DFT results

PF2/CoSi2(111) (Si-terminated) was studied in rev-vdW-DF2, where its shortest bond from adsorbate P to surface Co equals 2.08 Å, its shortest bond from adsorbate P to surface Si equals 2.22 Å and its F-P bond length within the adsorbate equals 1.59 Å.